Calculated properties

GGA-PBE run on Sn₂SiGeC₄ (P3m1, no. 156), 3:3 superlattice finished: mass per unit volume = 5.793 g/cm^3, mean nearest-neighbor separation = 2.005 Å, unit-cell parameter a = 3.385 Å, c-axis length = 33.46 Å, average distance between Si and its 4 nearest neighbours = 1.996 Å, average distance between Ge and its 4 nearest neighbours = 2.037 Å
GGA-PBEsol run on Al₂AsP (P3m1, no. 156), 3:3 superlattice finished: mass per unit volume = 3.064 g/cm^3, mean nearest-neighbor separation = 2.399 Å, unit-cell parameter a = 3.942 Å, c-axis length = 19.32 Å, average distance between P and its 4 nearest neighbours = 2.391 Å, average distance between As and its 4 nearest neighbours = 2.438 Å
GGA-PBEsol run on Cu₂PdSn (Pmn2₁, no. 31) finished: mass per unit volume = 10.08 g/cm^3, mean nearest-neighbor separation = 2.677 Å, unit-cell parameter a = 4.390 Å, unit-cell edge length b = 4.828 Å, c-axis length = 5.473 Å, average distance between Cu and its 12 nearest neighbours = 2.735 Å
GGA-PBEsol run on Sc₂ZrAs₂SeS (Pmmm, no. 47), 1:1 superlattice finished: mass per unit volume = 4.916 g/cm^3, mean nearest-neighbor separation = 2.630 Å, unit-cell parameter a = 5.256 Å, unit-cell edge length b = 5.280 Å, c-axis length = 5.380 Å, average distance between S and its 4 nearest neighbours = 2.634 Å
GGA-PBE run on TiPdPtNiSi₄ (Pm, no. 6), 1:1 superlattice finished: mass per unit volume = 7.305 g/cm^3, mean nearest-neighbor separation = 2.425 Å, unit-cell parameter a = 5.515 Å, unit-cell edge length b = 3.495 Å, c-axis length = 6.136 Å, conventional unit-cell parameter β = 90.87 degrees
r²SCAN+D3(BJ) run on Ti₂MoWSe₈ (P6̄m2, no. 187), 2:2 superlattice finished: mass per unit volume = 6.569 g/cm^3, mean nearest-neighbor separation = 2.543 Å, unit-cell parameter a = 3.384 Å, c-axis length = 51.36 Å, average distance between Mo and its 6 nearest neighbours = 2.544 Å, average distance between W and its 6 nearest neighbours = 2.547 Å
GGA-PBE run on MnFeS2O8 (C2/m), 1 + 1 superlattice finished: mass per unit volume = 3.408 g/cm^3, mean nearest-neighbor separation = 1.589 Å, unit-cell parameter a = 8.171 Å, unit-cell edge length b = 5.357 Å, c-axis length = 6.744 Å, conventional unit-cell parameter β = 90.73 degrees
GGA-PBEsol run on Al₃PSbAs (Pmm2, no. 25), 1:1 superlattice finished: mass per unit volume = 3.573 g/cm^3, mean nearest-neighbor separation = 2.439 Å, unit-cell parameter a = 4.076 Å, unit-cell edge length b = 12.24 Å, c-axis length = 5.748 Å, average distance between As and its 4 nearest neighbours = 2.484 Å
GGA-PBEsol run on Cu₂ScGaO₄ (P6̄m2, no. 187), 2:2 superlattice finished: mass per unit volume = 5.413 g/cm^3, mean nearest-neighbor separation = 1.883 Å, unit-cell parameter a = 3.085 Å, c-axis length = 22.75 Å, average distance between Sc and its 6 nearest neighbours = 2.074 Å, average distance between Ga and its 6 nearest neighbours = 2.029 Å
GGA-PBEsol run on CuAgPdSn (Pm, no. 6), 1:1 superlattice finished: mass per unit volume = 10.36 g/cm^3, mean nearest-neighbor separation = 2.730 Å, unit-cell parameter a = 4.813 Å, unit-cell edge length b = 4.525 Å, c-axis length = 5.837 Å, conventional unit-cell parameter β = 90.13 degrees
r²SCAN run on BaCaZr₂O₆ (Amm2, no. 38) finished: mass per unit volume = 5.215 g/cm^3, mean nearest-neighbor separation = 2.162 Å, unit-cell parameter a = 8.299 Å, unit-cell edge length b = 5.864 Å, c-axis length = 5.965 Å, average distance between Zr and its 6 nearest neighbours = 2.092 Å
GGA-PBEsol run on Zr₂NiPtGe₂ (P4̄m2, no. 115), 4:4 superlattice finished: mass per unit volume = 9.001 g/cm^3, mean nearest-neighbor separation = 2.583 Å, unit-cell parameter a = 4.216 Å, c-axis length = 24.14 Å, average distance between Pt and its 8 nearest neighbours = 2.637 Å, average distance between Ni and its 8 nearest neighbours = 2.549 Å
GGA-PBEsol run on Ga₂AlBN₂As₂ (Pc, no. 7), 2:2 superlattice finished: mass per unit volume = 5.086 g/cm^3, mean nearest-neighbor separation = 1.884 Å, unit-cell parameter a = 5.643 Å, unit-cell edge length b = 6.941 Å, c-axis length = 5.919 Å, conventional unit-cell parameter β = 90.42 degrees
PBE+D3(BJ) run on NbWSe₂S₂ (P3m1, no. 156), 2:2 superlattice finished: mass per unit volume = 7.176 g/cm^3, mean nearest-neighbor separation = 2.478 Å, unit-cell parameter a = 3.287 Å, c-axis length = 12.34 Å, average distance between Se and its 3 nearest neighbours = 2.565 Å, average distance between S and its 3 nearest neighbours = 2.435 Å
GGA-PBEsol run on Zr₂TaNbC₂N₂ (Pm, no. 6), 1:1 superlattice finished: mass per unit volume = 9.205 g/cm^3, mean nearest-neighbor separation = 2.224 Å, unit-cell parameter a = 5.515 Å, unit-cell edge length b = 3.184 Å, c-axis length = 5.535 Å, conventional unit-cell parameter β = 109.4 degrees
GGA-PBE run on Ti₂PdPtGeSi (P4̄m2, no. 115), 2:2 superlattice finished: mass per unit volume = 7.926 g/cm^3, mean nearest-neighbor separation = 2.558 Å, unit-cell parameter a = 4.193 Å, c-axis length = 11.87 Å, average distance between Pt and its 8 nearest neighbours = 2.573 Å, average distance between Pd and its 8 nearest neighbours = 2.564 Å